Calculated properties

trigonal GeSb4Te7, titanium incorporated on the antimony sublattice (site 2 of 2), substitution level 1/12; rev-vdW-DF2; substitution energy -0.93 eV
gamma-InSe (No. 160), tin incorporated on the indium sublattice (site 1 of 2), substitution level 1/14; PET-OMAD-S+D3(BJ) (machine-learned potential); substitution energy 0.64 eV
LiCaSn (P-6m2), Zn substituting for Li (3-fold site), 1 in 12; PET-OMat-S (machine-learned potential); substitution energy 0.02 eV
MgCNi3 (R-3m), B substituting for C, 1 in 7; r²SCAN; substitution energy -0.52 eV